Simulation summary

HSE06 ΔSCF on r2SCAN+rVV10 geometries run on amorphous Si3N4 (NH2: 4.3 nm⁻², NH: 4.3 nm⁻²), surface Si atom (bonded to 3 N, and to O of the adsorbate; 2.2 Å below the adsorbate-free surface's top heavy atom) beside reacted MeCHO (inserted into a surface Si-N bond), coverage 0.86 × 10¹⁴ cm⁻² (remark: its lab check passed, but had no case like this; one small patch, and a learned potential made the glass; the surface is metastable, as it has a lower form; other products may be lower) finished: Si 2p3/2 core-electron binding energy (CEBE) from the adsorbate-free substrate's vacuum level on a scale anchored to one measured line = 105.26 eV, ΔBE(Si 2p3/2) vs. the substrate peak = 0.00 eV
LDA run on Sc/Nb co-substituted Pca2₁ HfO2 (Sc on 3.12% of cation sites, Nb on 3.12% of cation sites), no applied stress, one quasirandom Hf30ScNbO64 supercell, single-domain homogeneous reversal by way of the T phase (P4_2/nmc) (remark: the same calculation in r2SCAN+rVV10 missed its lab check; real films switch at far lower fields) finished: intrinsic coercive field for forward switching, from the steepest slope of the energy path = 18.5 MV/cm, intrinsic E_c from the steepest slope of the path (backward) = 18.6 MV/cm
r²SCAN run on bixbyite In2O3 in Ia-3, C on O's site next to Ge on In's site, charge +3, on the In site with 6 O at 2.13 to 2.23 Å (remark: such values missed their lab check) finished: initial-state O 1s core-level binding energy shift relative to the pristine crystal for an atom 3.8 Å from the defect center = 1.26 eV, initial-state O 1s core-level binding energy shift relative to the pristine crystal for an atom 3.9 Å from the defect center = 1.19 eV, initial-state O 1s core-level binding energy shift relative to the pristine crystal for an atom 4.3 Å from the defect center = 1.11 eV
r2SCAN+rVV10 run on a-TiO2 (4.1 OH/nm²), reaction O-H* + Ru(tmm)(CO)3 → O-Ru(CO)3(tmm·H)* (Ru(tmm)(CO)3 = tricarbonyl(trimethylenemethane)ruthenium) at a full inhibitor layer of pyridine (bound by pyridine + H* → C5H6N*; 1.4 per nm²), less one molecule per cell,, lateral cell area: 1.46 nm² (remark: one patch of a glass that a learned potential made) finished: q_B(reacting O, TS) from Bader charge analysis = -1.19 e, q_B(reacting H, TS) from Bader charge analysis = 0.57 e, q_B(reacting Ru, TS) from Bader charge analysis = 0.93 e, q_B(reacting C, TS) from Bader charge analysis = -0.13 e
LDA run on monoclinic ZrO2 (P21/c), coherent with the (111) plane of the polar phase at +2% biaxial strain, in its own most stable orientation (remark: not checked against measurements) finished: smallest of the three pseudocubic lattice parameters = 4.921 Å, median of the three pseudocubic lattice parameters = 5.071 Å, length of the longest pseudocubic cell edge = 5.300 Å
r²SCAN run on low-density amorphous InGaZnO4 (5.53 g/cm³), Zn atom (with a share of the trapped electrons; neighbours O at 1.88 and 2.10 Å; nearest metal Ga at 2.50 Å; 1.52 Å from the defect) at an O vacancy (charge 0; the missing O was bonded to 2 In, 1 Ga and 1 Zn; nearest metals Zn at 1.5 Å, Ga at 1.6 Å, In at 2.3 Å, In at 2.6 Å and Zn at 3.8 Å) (remark: not checked against measurements; a learned potential made the glass; with the core hole its sign may differ) finished: Zn 1s XPS binding energy shift (initial-state approximation) referenced to the mean of all Zn sites in the defect-free film = 1.26 eV, initial-state chemical shift of the Zn 1s XPS binding energy from the same atom's defect-free value = 0.21 eV
HSE06 on r2SCAN+rVV10 geometries run on free-standing HfO2 slab (parent phase: monoclinic P21/c, orientation: (110), cation layers: 8), ε_xx = ε_yy = -3%, clean slab (remark: this method missed its lab check; the k-mesh can miss a band edge) finished: ionisation energy from the bulk band edge (mean of both faces) = 7.13 eV
rev-vdW-DF2//r2SCAN+rVV10 run on O2 adsorbed on α-quartz SiO2(0001) with 9.7 geminal silanols per nm², coverage 0.70 per nm², intact (remark: the same calculation in r2SCAN+rVV10 missed its lab check) finished: adsorption energy (negative if bound) = -0.10 eV
transition-state theory on ωB97M-V//PBE0-D3(BJ) run on gas-phase reaction Si(OtBu)4 + NH3 → Si(NH2)(OtBu)3 + tBuOH (remark: not checked against measurements; the barrier from the reactants' complex may be much higher) finished: lg(k′/s⁻¹) at 200 °C and 100 Pa coreactant partial pressure, pseudo-first-order = -16.3, lg(k′/s⁻¹) at 300 °C and 100 Pa coreactant partial pressure, pseudo-first-order = -13.0, lg(k′/s⁻¹) at 400 °C and 100 Pa coreactant partial pressure, pseudo-first-order = -10.6
RPBE//rev-vdW-DF2 run on SiCl3CH3 adsorbed on Si-terminated ZrSi2(021) (axes c < a < b) (remark: the same calculation in rev-vdW-DF2 missed its lab check) finished: adsorption energy E_ads (negative = bound) = 0.20 eV, formation energy referenced to gas-phase CH4, SiH4, HCl and H2 = -1.76 eV
PBE0-D3(BJ)/SMD//B3LYP-D4 with 12 explicit outer waters run on acid dissociation C2H8NO⁺ ⇌ C2H7NO + H⁺ in water, ligand, in any protonation state: ethanolamine (remark: the method's mean absolute error on like measurements is 1.6 log units) finished: pKa (25 °C) = 8.2
optB88-vdW//rev-vdW-DF2 run on AlH3(N(CH3)3) adsorbed on Al/Ni-terminated NiAl(110) precovered with 1.2 iPr-amd per nm², 1.64 nm² cell, iPr-amd: N,N'-diisopropylacetamidinate (remark: the same calculation in rev-vdW-DF2 missed its lab check on clean surfaces; the clean surface's cell may differ in width) finished: adsorption energy difference from the bare surface (positive if weaker) = 0.15 eV
RPBE at r2SCAN's lattice run on sinoite (disilicon dinitride oxide), oxygen–vacancy defect pair (ON–VSi), defect charge -3, C1 point symmetry finished: average distance between the defect O atom and 2 neighboring Si atoms = 1.614 Å
r2SCAN+rVV10 with HSE06 band edges run on hexagonal boron nitride, indium on the boron site (InB) (remark: a further charge may be stable) finished: highest stable defect charge state = 1 e, minimum stable charge state = -2 e
transition-state theory on rev-vdW-DF2//r2SCAN+rVV10 run on bare W(110) surface, reaction AlCl3 → AlCl2* + Cl* at a full inhibitor layer of aniline (bound by aniline → C6H6N* + ½ H2; 2.0 per nm²), 1.48 nm² supercell, gas pressure 10 Pa (remark: not checked against measurements; the product can fall back, so it assumes a further step that takes 1 s; with estimated vibrations) finished: log10(r_net / s⁻¹) per site at 150 °C, competing reactions neglected = 1.7, log10(r_net / s⁻¹) per site at 250 °C, competing reactions neglected = 1.3, log10(r_net / s⁻¹) per site at 350 °C, competing reactions neglected = 1.1
r2SCAN with semicore states run on amorphous In-Ga-Zn-O (In:Ga:Zn = 3:2:1), O atom (bonded to 3 In and 1 Ga at 1.92 to 2.32 Å), no defects, quench #1 (remark: such values missed their lab check; a learned potential made the glass) finished: ¹⁷O quadrupole coupling constant (C_Q) = -1.71 MHz
HSE06 ΔSCF on r2SCAN+rVV10 geometries run on hydroxyl-terminated α-Al2O3(0001) at a bridging OH coverage of 15.3 nm⁻², C atom (in C2F3O2; bonded to 2 O and C) of the adsorbed product of the step OH* + CF3COOH → O2CCF3* + H2O, coverage 0.73 × 10¹⁴ cm⁻² (remark: not checked against measurements; the product may have lower forms; less sure, as electrons probably drifted into a level that the hole pulls down) finished: C 1s binding energy shift relative to C bonded to 2 O and C in gas-phase CF3COOH = -2.97 eV
r2SCAN-D4//ωB97X-D3(BJ) run on gas-phase dissociative ionization e⁻ + AlH3(NCMe) → AlH2(NCMe)⁺ + H + 2 e⁻, NCMe: acetonitrile (remark: not checked against measurements) finished: thermochemical reaction threshold ΔE(0 K) = 8.82 eV
ωB97M-V/SMD//B3LYP-D4 run on the aqueous cleavage of the B-O bond of BF2-OSi(OH)3 (a cluster model of borosilicate glass) by acid hydrolysis with H3O⁺, 3 further explicit waters, etchant at 1 mol/L, associative path (remark: this method missed its lab check; probably too high, as the hydronium must stay beside the bond) finished: ΔE_elec of the reactant complex vs. separated reactants = -37.9 kJ mol⁻¹, ΔE_elec of TS1 (B–O formation, H transfer) vs. separated reactants = -30.6 kJ mol⁻¹, electronic energy of INT1 (adduct) relative to the isolated reactants = -83.9 kJ mol⁻¹, E_el(TS2, H transfer) − E_el(separated reactants) = -57.7 kJ mol⁻¹, ΔE_elec of INT2 (adduct) vs. separated reactants = -60.1 kJ mol⁻¹, electronic energy of the post-reactive complex measured from the reactants at infinite separation = -74.3 kJ mol⁻¹
PBE0-D3(BJ)//ωB97X-D3(BJ) run on the gas-phase dissociative ionization e⁻ + PbI3 → PbI2 + I⁺ + 2 e⁻ (remark: not checked against measurements) finished: thermochemical reaction threshold ΔE(0 K) = 11.09 eV
scalar-relativistic ωB97M-V run on isolated neutral Mn–Pt atom pair, lowest-energy spin-unrestricted solution found (remark: unlike r2SCAN's) finished: twice the total spin projection (2S_z) at 1.4 Å = 1
LC-ωPBE-D3(BJ)/SMD//B3LYP-D4 run on Si–Ge bond oxidation by peracetic acid in water (SiH2(OH)–GeH3 cluster model of SiGe), reactants plus 3 explicit H2O, etchant conc. 1 M, multistep oxidative route (remark: this method missed its lab check) finished: ΔG of the reactant complex vs. separated reactants (25 °C) = 16.4 kJ mol⁻¹, Gibbs energy change at 25 °C on going from the separated reactants to transition state 1 (Si-O formation accompanied by 2 H transfers) = 67.6 kJ mol⁻¹, ΔG(INT1, adduct) at 25 °C relative to separated reactants = 65.6 kJ mol⁻¹, ΔG(separated reactants → adduct Int2) at 25 °C = 31.4 kJ mol⁻¹, Gibbs energy of the third transition state relative to the separated reactants (Si-O forms, Ge-O forms, Si-Ge breaks and O-O breaks, 25 °C) = 102.1 kJ/mol, free energy of the product complex with respect to the isolated reactants at 25 °C = -443.2 kJ mol⁻¹
r2SCAN+rVV10 run on rutile-phase TiO2 containing 1 Mg in place of Ti and 1 vacant O site per 8 formula units, lowest-energy arrangement considered, (101) film with in-plane lattice parameters fixed to those of MoO2, SG P1 (remark: not checked against measurements; for one orientation of the dopants) finished: theoretical E_g = 2.65 eV
harmonic transition-state theory on rev-vdW-DF2 run on the reaction CH2OH* → HCHO* + H* on Si-terminated TaSi2(10-12) (remark: this method missed its lab check on barriers; the surface itself rearranges) finished: log10 of the reverse reaction rate per site in s⁻¹ at unit coverages and 300 °C = 1.8
PBE0-D3(BJ) run on gaseous SiH3(OSiMe3) finished: permanent dipole moment = 1.06 D, ε_HOMO = -8.12 eV, theoretical HOMO–LUMO gap = 7.81 eV, E_ZPE = 368.9 kJ mol⁻¹, S⦵(298 K) = 426 J/(mol K), strongest infrared absorption peak, harmonic wavenumber = 1091 1/cm
LC-ωPBE-D3(BJ)/SMD//B3LYP-D4 run on SiH2(GeH3)-H + HF (Si-H cleavage in water, SiGe cluster model), with 3 extra explicit water molecules and 1 M etchant, via an associative route (remark: this method missed its lab check; the change with temperature is unreliable) finished: common logarithm of the transition-state theory (TST) rate per bond per second in 1 molar etchant at 80 °C = -0.7
transition-state theory on r2SCAN+rVV10 run on bare Ru(0001) surface, reaction [C5H6O2]H* + Ta(NMe2)5 → [C5H6O2]Ta(NMe2)4* + HNMe2 (Ta(NMe2)5 = pentakis(dimethylamido)tantalum) at a full inhibitor layer of acetylacetone (enol) (bound by Hacac → C5H7O2* + ½ H2; 2.5 per nm²), less one molecule per cell,, 1.57 nm² supercell, gas pressure 10 Pa (remark: not checked against measurements; with estimated vibrations) finished: Arrhenius activation energy for reaction from the adsorbed state (250 °C) = 0.37 eV, log10(A / s⁻¹) for the reaction from the adsorbed state at 250 °C = 9.0, log10(k/s⁻¹) from the adsorbed state at 250 °C = 5.5, log10(k_rev/s⁻¹) at 250 °C = 5.9, Arrhenius desorption energy E_des of the gaseous product, T = 250 °C = 0.92 eV, log10 of the frequency factor for desorption of the gaseous product in s⁻¹ at 250 °C = 17.1
r2SCAN+rVV10 run on perovskite SrZrO3, (110) film at +2% biaxial strain, space group Pnma (remark: not checked against measurements) finished: mean Sr–X distance (X = bonded atom) = 2.697 Å, shortest Sr bond length = 2.533 Å, Sr-site ECoN = 7.9, maximum displacement d_max of Sr from its ideal site = 0.22 Å, mean Zr–X distance (X = bonded atom) = 2.111 Å, shortest Zr bond length = 2.098 Å
HSE06 on r2SCAN+rVV10 geometries run on zinc- and hafnium-codoped wurtzite GaN, with 12.5% and 12.5% of cation sites occupied, respectively, zero stress, one Ga36Zn6Hf6N48 SQS supercell, best unconstrained minimum-energy path found for switching 48 f.u. (remark: not checked against measurements) finished: switching barrier E_b = 83.6 meV per formula unit
r2SCAN with HSE06 band edges run on beta-MoSi2 in P6222, interstitial H (remark: this method missed its lab check) finished: highest stable defect charge state = 1 e, minimum stable charge state = 0.00 e
PBE0-D3(BJ)/SMD//B3LYP-D4 run on breaking of the Si-N bond by HF2⁻(aq) in SiN_x modeled as the cluster SiF3-NH2, with 3 extra explicit water molecules and 1 M etchant, via an associative route (remark: this method missed its lab check) finished: ΔG(separated reactants → TS4) at 25 °C (H transfer with Si–N bond breaking) = -22.6 kJ mol⁻¹, free energy of the product complex with respect to the isolated reactants at 25 °C = -89.3 kJ mol⁻¹
r2SCAN+rVV10 run on bilayer of GaSe-type In2SSe (Se-In-In-S from the bottom) on InSe in AbbA BccB stacking, registry given bottom first, anions in caps, strained to a shared lattice constant a (remark: not checked against measurements) finished: vertical distance between the nearest atomic planes of adjacent layers = 3.143 Å, potential step (top vacuum minus bottom vacuum) = -179.3 mV, interlayer shear mode of rigid layers = 12.8 1/cm, interlayer breathing mode of rigid layers = 23.4 1/cm, transferred electron density Δn (bottom layer → top layer) = 0.47 ×10¹² cm⁻²